amorphous HfO2 with 6.7 OH per nm², reaction O-H* + GaCl3 → O-GaCl2* + HCl at a full inhibitor layer of aniline (bound by aniline + OH* → C6H6N* + H2O; 4.2 per nm²), less one molecule per cell,, 1.19 nm² cell by optB88-vdW//r2SCAN+rVV10 (remark: not checked against measurements; one patch of a glass that a learned potential made) => saddle-point energy relative to the isolated reactants -0.52 eV, E<sub>TS</sub> − E<sub>IS</sub>, with the adsorbed state as initial state (IS) 0.67 eV, change in transition-state energy due to the inhibitor (inhibited − uninhibited, most favorable site on each) 0.57 eV, ΔE<sub>r</sub> for forming the adsorbed products from the non-interacting reactants -0.96 eV, overall reaction energy, separated reactants to separated products -0.58 eV